First-principles data

MgHg2STe2 (Imm2, No. 44), uniaxially strained by +2% along [100] | DFT (PBEsol) | longest Hg–X distance (X = first-shell neighbor): 2.814 Å | mean ε_trans: -0.848 %
Cr2Hg4As3I3 (Pm, No. 6), biaxial ε∥ = -0.75%, (100) plane | DFT (PBEsol) | longest Hg–X distance (X = first-shell neighbor): 3.333 Å | ε⊥ (normal to the (100) plane): 0.929 %
ordered Cd0.625Hg0.375Te (Pm, No. 6), biaxial ε∥ = -3%, (010) plane | DFT (LDA) | longest Hg–X distance (X = first-shell neighbor): 2.791 Å | ε⊥ (normal to the (010) plane): 3.512 %
CsYHgSe3 (Cmcm), +1% biaxial strain in the (001) plane | DFT (r2SCAN) | longest Hg–X distance (X = first-shell neighbor): 2.761 Å | ε⊥ (normal to the (001) plane): -0.276 %
CdHgPCl (Pmm2), -1.2% biaxial strain in the (010) plane | DFT (PBE) | longest Hg–X distance (X = first-shell neighbor): 2.443 Å | ε⊥ (normal to the (010) plane): 0.424 %
H2HgSnO4 (Pmc2_1, No. 26), biaxial ε∥ = +1%, (001) plane | DFT (r2SCAN) | longest Hg–X distance (X = first-shell neighbor): 2.639 Å | ε⊥ (normal to the (001) plane): -0.990 %
ordered Hg0.25Zn0.75Te (Amm2, No. 38), uniaxially strained by -1% along [010] | DFT (PBEsol) | longest Hg–X distance (X = first-shell neighbor): 2.772 Å | mean ε_trans: 0.302 %